First-principles data

r2SCAN gives an O atom (bonded to 1 In, 1 Ga and 1 Zn; 3.10 Å from the defect) at an O vacancy (charge 0; the missing O was bonded to 1 In, 1 Ga and 2 Zn; nearest metals Zn at 1.8 Å, Ga at 1.9 Å, In at 2.0 Å, Zn at 2.5 Å and Zn at 3.7 Å) in amorphous InGaZnO4 generated with a cooling rate of 270 K/ps (remark: such values missed their lab check; a learned potential made the glass; the sign means little, as η is near 1) a ¹⁷O NMR quadrupolar coupling parameter C_Q of -4.04 MHz and a η (EFG) of 0.93.